{"formula": "Fe7Co", "sg": "I4/mmm", "case": "(100) surface, 4.0 Å film", "xc": "DFT-HSE06", "computed E_gap [eV]": 0.00}
{"formula": "HfZrC", "sg": "P3m1", "case": "(11-20) surface, 8.2 Å film", "xc": "DFT (LDA)", "computed E_gap [eV]": 0.00}
{"formula": "tetragonal TiNi2Cu", "sg": "#123", "case": "(110) facet, 8.6 Å film", "xc": "DFT-HSE06", "computed E_gap [eV]": 0.00}
{"formula": "trigonal TlMnSbI6", "sg": "#149", "case": "(11-20) facet, 7.5 Å film", "xc": "DFT-PBEsol", "computed E_gap [eV]": 1.75}
{"formula": "MgZn2-type TiZn2", "case": "(10-10) facet, 13.0 Å film", "xc": "DFT-HSE06", "computed E_gap [eV]": 0.00}
{"formula": "V3W3Cr2", "sg": "Immm", "case": "(010) surface, 4.3 Å film", "xc": "GAM", "computed E_gap [eV]": 0.00}
{"formula": "monoclinic IrSbP", "sg": "#14", "case": "(010) facet, 6.2 Å film", "xc": "DFT-HSE06", "computed E_gap [eV]": 0.86}
{"formula": "orthorhombic VW2Si6", "sg": "#21", "case": "(001) facet, 19.3 Å film", "xc": "r2SCAN+SOC", "computed E_gap [eV]": 0.00}
{"formula": "tetragonal CaAl4", "sg": "#139", "case": "(100) facet, 8.6 Å film", "xc": "DFT-HSE06", "computed E_gap [eV]": 0.00}
{"formula": "Au3In", "case": "(001) film, about 10 Å thick, with Sn for the outermost In", "xc": "DFT-HSE06", "computed E_gap [eV]": 0.00}
{"formula": "monoclinic Th2NAsO", "sg": "#10", "xc": "optB88-vdW", "computed E_gap [eV]": 0.66}
{"formula": "rhombohedral HfS2", "sg": "#166", "case": "sheet, 3 layers", "xc": "GW (G0W0 from HSE06)", "computed E_gap [eV]": 2.44, "measured": "bulk HfS2 (phase not stated): band gap 1.96 eV (single crystal, 298 K, indirect, E perpendicular to c, optical transmission)"}
{"formula": "Ba2RhNi", "sg": "R3m", "case": "(11-20) surface, 8.5 Å film", "xc": "HISS", "computed E_gap [eV]": 0.00}
{"formula": "trigonal PdAuIn2", "sg": "#164", "case": "(10-10) facet, 10.9 Å film", "xc": "BEEF-vdW", "computed E_gap [eV]": 0.00}
{"formula": "tetragonal Pu2Ni2Sn", "sg": "#127", "case": "(100) facet, 10.5 Å film", "xc": "DFT (LDA)", "remark": "not the ground state", "computed E_gap [eV]": 0.00}
{"formula": "monoclinic K2CdSbH", "sg": "#11", "case": "(010) facet, 9.6 Å film", "xc": "mBEEF", "computed E_gap [eV]": 1.60}